Simulation summary

a collision-limit estimate on CCSD(T)//PBE0-D3(BJ) gives the gas-phase reaction GeMe3Et → GeMe3 + Et (remark: not checked against measurements) a log10 of an upper bound on the high-pressure rate constant in s⁻¹ at 200 °C of -16.3, a log10 of an upper bound on the high-pressure rate constant in s⁻¹ at 300 °C of -10.1 and a log10 of an upper bound on the high-pressure rate constant in s⁻¹ at 400 °C of -5.7. r2SCAN+rVV10 predicts that SiH2(NHtBu)2 adsorbed on bare cubic TaN(100), distorted (undissociated, 0.65 molecules/nm²) (remark: the thin slab distorts; the surface is metastable, as it has a lower form) has a shortest N-Ta bond length between adsorbate and surface of 2.44 Å, a shortest H-Ta bond length between adsorbate and surface of 2.01 Å, a shortest Si-N bond length between adsorbate and surface of 1.73 Å, a maximum change in Si–H bond length upon adsorption of 0.163 Å, a maximum change in Si–N bond length upon adsorption of 0.092 Å and a maximum change in C–N bond length upon adsorption of 0.047 Å. r2SCAN+rVV10//rev-vdW-DF2 predicts that adsorbed BF$_3$ on W(110) (remark: the same calculation in rev-vdW-DF2 missed its lab check) has a ΔE$_{ads}$ (negative for stable adsorption) of -0.93 eV and a formation energy referenced to gas-phase HF, BH$_3$ and H$_2$ of -5.23 eV. r2SCAN+rVV10 gives a free-standing (001) film of 6 cation layers cut from monoclinic (P21/c) ZrO2 (with 2 HF taken up on each face per 27 Å² cell) (remark: not checked against measurements) a mean bond length in cation plane 1 from each surface, averaged over both sides of 2.121 Å, a mean bond length in cation plane 2 from each surface, averaged over both sides of 2.145 Å and a mean bond length in cation plane 3 from each surface, averaged over both sides of 2.144 Å. optB88-vdW on rev-vdW-DF2 geometries gives an ordered monolayer of the aminosilane C11H19NSi (O-H* + R-SiMe2(NMe2) → O-SiMe2R* + HNMe2, R = benzyl) on α-cristobalite SiO$_2$(101) (4.9 single silanols/nm²) (coverage 2.45 molecules nm⁻², 2 per surface cell) (remark: this kind of calculation missed its lab check; such changes were mostly too negative) a ΔWF upon coating (vacuum-level offset, band bending not included) of -0.65 eV. transition-state theory on PBEsol with r2SCAN+rVV10's prefactor predicts that a single Mo adatom on Mo(110) with Ni in a quarter of its top layer (remark: not checked against measurements; the added element's arrangement is assumed) has a site-to-site jump frequency per path along the easiest direction at 25 °C of 4.6e-06 s⁻¹, a site-to-site jump frequency per path along the easiest direction at 100 °C of 0.018 s⁻¹, a site-to-site jump frequency per path along the easiest direction at 250 °C of 210 s⁻¹ and a site-to-site jump frequency per path along the easiest direction at 400 °C of 39000 s⁻¹. r²SCAN gives an O atom (bonded to 2 Ga and 1 Zn; 3.64 Å from the defect) at interstitial H (charge -1; as H on metal; nearest metals Zn at 1.6 Å, Zn at 1.7 Å, In at 2.3 Å, Ga at 3.3 Å and Zn at 3.5 Å) in amorphous InGaZnO4 of low density (5.53 g/cm³) (remark: such values missed their lab check; a learned potential made the glass; usually not the lowest form at this charge) a C_Q(¹⁷O) of 5.54 MHz and an EFG asymmetry parameter η of 0.26. harmonic transition-state theory on r2SCAN+rVV10//rev-vdW-DF2 predicts that the reaction Ru(PhEt)(chd)* → Ru(cyclo[CH2CHCHCHCHCH])(PhEt)* + H* on Ru(0001) precovered with 0.6 PhEt per nm² (1.59 nm² cell, PhEt: ethylbenzene, chd: 1,3-cyclohexadiene) (remark: the same calculation in rev-vdW-DF2 missed its lab check on clean surfaces' barriers; any barrier to entering the layer is left out; may be too fast, as any rise to the separated fragments isn't counted) has a log10(s$_r$) at 300 °C, with s$_r$ the reactive sticking coefficient without blocking by the layer of 0.0.